| formula | symmetry | case | theory | workfunction [eV] |
|---|---|---|---|---|
| TiNb | I4/mmm, #139 | (110) facet, film thickness 11.4 Å | hybrid DFT (HSE06) | 3.38 |